{"compound": "CaSO4", "space_group": "P6422", "method": "DFT (r2SCAN)", "nearest neighbours (S–O) [Å]": 1.48, "nearest neighbours (Ca–O) [Å]": 2.38}
{"compound": "thenardite (Na2SO4)", "space_group": "Fddd", "method": "DFT (r2SCAN)", "nearest neighbours (S–O) [Å]": 1.48, "nearest neighbours (Na–O) [Å]": 2.32}
{"compound": "La4Cu4O4SeS3", "space_group": "P4mm", "method": "DFT (r2SCAN)", "nearest neighbours (La–O) [Å]": 2.36, "nearest neighbours (Cu–S) [Å]": 2.40, "nearest neighbours (Cu–Se) [Å]": 2.54}
{"compound": "Mg2Ga2Se2S3", "space_group": "P-3m1", "method": "r2SCAN+rVV10", "nearest neighbours (Ga–S) [Å]": 2.18, "nearest neighbours (Ga–Se) [Å]": 2.45, "nearest neighbours (Mg–S) [Å]": 2.54}
{"compound": "BiWO4", "space_group": "Cmcm", "method": "r2SCAN+U", "nearest neighbours (W–O) [Å]": 1.89, "nearest neighbours (Bi–O) [Å]": 2.25}
{"compound": "Hf3GeO8", "space_group": "P-43m, No. 215", "method": "DFT (r2SCAN)", "nearest neighbours (Ge–O) [Å]": 1.78, "nearest neighbours (Hf–O) [Å]": 2.08}
{"compound": "MnMgTeO6", "space_group": "P312, No. 149", "method": "r2SCAN+U", "nearest neighbours (Mn–O) [Å]": 1.90, "nearest neighbours (Te–O) [Å]": 1.92, "nearest neighbours (Mg–O) [Å]": 2.15}
{"compound": "BaGeAs2O8", "space_group": "C2/m, No. 12", "method": "DFT (r2SCAN)", "nearest neighbours (As–O) [Å]": 1.66, "nearest neighbours (Ge–O) [Å]": 1.85, "nearest neighbours (Ba–O) [Å]": 2.76}
{"compound": "VAg3Te4", "space_group": "P-43m, No. 215", "method": "r2SCAN+rVV10", "nearest neighbours (V–Te) [Å]": 2.62, "nearest neighbours (Ag–Te) [Å]": 2.70}
{"compound": "SnHg2SiP4", "space_group": "I-4, No. 82", "method": "DFT (r2SCAN)", "nearest neighbours (Si–P) [Å]": 2.26, "nearest neighbours (Sn–P) [Å]": 2.52, "nearest neighbours (Hg–P) [Å]": 2.55}
{"compound": "CrAsO4", "space_group": "Imma, No. 74", "method": "r2SCAN+U", "nearest neighbours (As–O) [Å]": 1.65, "nearest neighbours (Cr–O) [Å]": 1.96}
{"compound": "Sr2CuH2Se4O12", "space_group": "P-1, No. 2", "method": "DFT (r2SCAN)", "nearest neighbours (H–O) [Å]": 0.98, "nearest neighbours (Se–O) [Å]": 1.66, "nearest neighbours (Cu–O) [Å]": 1.93, "nearest neighbours (Sr–O) [Å]": 2.56}
{"compound": "Rb2LiFeF6", "space_group": "Fm-3m", "method": "r2SCAN+U", "nearest neighbours (Fe–F) [Å]": 1.96, "nearest neighbours (Li–F) [Å]": 2.14, "nearest neighbours (Rb–F) [Å]": 2.90}
{"compound": "AlB2-type TaB2", "method": "DFT (r2SCAN)", "nearest neighbours (B–B) [Å]": 1.78, "nearest neighbours (Ta–B) [Å]": 2.43}
{"compound": "Al2CaS4", "space_group": "Fddd, No. 70", "method": "DFT (r2SCAN)", "nearest neighbours (Al–S) [Å]": 2.23, "nearest neighbours (Ca–S) [Å]": 3.01}
{"compound": "PuOBr", "space_group": "P4/nmm, No. 129", "method": "DFT (r2SCAN)", "nearest neighbours (Pu–O) [Å]": 2.33, "nearest neighbours (Pu–Br) [Å]": 3.22}